V11Co in Immm; MEAM (force field); min. optical phonon freq. at Γ (imag. as negative): 112.7 cm-1
Ta$_{7}$Fe in Im$\bar{3}$m; HSE06; min. optical phonon freq. at Γ (imag. as negative): 47.79 cm-1
Ta$_{2}$NbB$_{6}$ in R$\bar{3}$m; PET-OMat-S (machine-learned potential); min. optical phonon freq. at Γ (imag. as negative): 135.8 cm-1
ZnTiF6 in Fm-3m; vdW-DF2; min. optical phonon freq. at Γ (imag. as negative): -51.94 cm-1
Ag5CuO2Te in P4/mmm; MACE-MPA-0 (machine-learned potential); min. optical phonon freq. at Γ (imag. as negative): 14.95 cm-1
L10 FePd in P4/mmm; PET-OMat-S (machine-learned potential); min. optical phonon freq. at Γ (imag. as negative): 193.8 cm-1
SnPb$_{3}$O$_{6}$ in R3; rev-vdW-DF2; min. optical phonon freq. at Γ (imag. as negative): 80.09 cm-1
C6H8Cl2N2Ni in P2/c, at 6 GPa; rVV10; min. optical phonon freq. at Γ (imag. as negative): -39.36 cm-1
CsMg4SbAs2 in P4/mmm; MACE-MPA-0+D3(BJ) (machine-learned potential); min. optical phonon freq. at Γ (imag. as negative): 38.79 cm-1
Ti$_{5}$WCo$_{4}$ in P4/mmm; PET-OMat-S (machine-learned potential); min. optical phonon freq. at Γ (imag. as negative): 57.87 cm-1
Cs$_{2}$LiMnH$_{6}$ in P$\bar{3}$m1; PET-OMat-S (machine-learned potential); min. optical phonon freq. at Γ (imag. as negative): 45.88 cm-1
Ag$_{3}$Zn$_{8}$ in C2/m; PBEsol; min. optical phonon freq. at Γ (imag. as negative): 60.23 cm-1
Pb$_{2}$MgSTeSe in Cm; PBEsol; min. optical phonon freq. at Γ (imag. as negative): 31.55 cm-1
Mg3W2N6 in I4/mmm; PET-MAD-S 1.6 (machine-learned potential); min. optical phonon freq. at Γ (imag. as negative): -154.5 cm-1
Mn$_{3}$Co$_{4}$Pb in P4/mmm; SevenNet-l3i5 (machine-learned potential) (remark: doubtful: it relaxed to a cell whose proportions differ from the given one's by over 8%); min. optical phonon freq. at Γ (imag. as negative): 92.64 cm-1
Hf$_{3}$C$_{2}$N in P$\bar{3}$m1; HSE06; min. optical phonon freq. at Γ (imag. as negative): 103.2 cm-1
BaSr$_{2}$CaMg$_{4}$Co$_{4}$Sn$_{8}$ in I4/mmm; MACE-MPA-0 (machine-learned potential); min. optical phonon freq. at Γ (imag. as negative): -70.18 cm-1
Rb$_{2}$ZnH$_{4}$ in I4/mmm; PBEsol; min. optical phonon freq. at Γ (imag. as negative): -168.3 cm-1
CaCoPtSi$_{2}$ in I$\bar{4}$m2; SevenNet-0 (machine-learned potential); min. optical phonon freq. at Γ (imag. as negative): 103.9 cm-1
Ti$_{5}$Li$_{3}$ in P4/mmm; PBEsol; min. optical phonon freq. at Γ (imag. as negative): 30.06 cm-1
Cd$_{6}$Rh$_{2}$Pt in P$\bar{3}$m1; SevenNet-0 (machine-learned potential); min. optical phonon freq. at Γ (imag. as negative): 28.56 cm-1
IrSn8 in P-62m; PET-OMat-S (machine-learned potential); min. optical phonon freq. at Γ (imag. as negative): 30.12 cm-1
Kr in P6$_{3}$/mmc; LDA; min. optical phonon freq. at Γ (imag. as negative): 30.15 cm-1
Co$_{4}$Cu$_{3}$ in I4/mmm; PET-OMat-S (machine-learned potential); min. optical phonon freq. at Γ (imag. as negative): 83.95 cm-1
LaYSbP in R3m; HISS; min. optical phonon freq. at Γ (imag. as negative): 103.2 cm-1
CoWAs$_{2}$ in P6$_{3}$/mmc; PBEsol; min. optical phonon freq. at Γ (imag. as negative): 93.73 cm-1
TiPt$_{2}$Al in P4/mmm; HSE06; min. optical phonon freq. at Γ (imag. as negative): 79.78 cm-1
Hf$_{2}$Zn$_{3}$Si in Fmmm; PET-OMAD-S (machine-learned potential); min. optical phonon freq. at Γ (imag. as negative): -45.34 cm-1
BeMn4Se3Te2 in Imm2; SevenNet-l3i5 (machine-learned potential) (remark: not the ground state); min. optical phonon freq. at Γ (imag. as negative): 20.22 cm-1
Fe$_{9}$CoPt$_{2}$ in C2/m; EAM (force field); min. optical phonon freq. at Γ (imag. as negative): 81.27 cm-1
In$_{3}$Ga$_{4}$Sb$_{3}$As$_{4}$ in R3m; PET-OMat-S (machine-learned potential); min. optical phonon freq. at Γ (imag. as negative): 22.91 cm-1
ScPo in P63/mmc; HSE06; min. optical phonon freq. at Γ (imag. as negative): 72.81 cm-1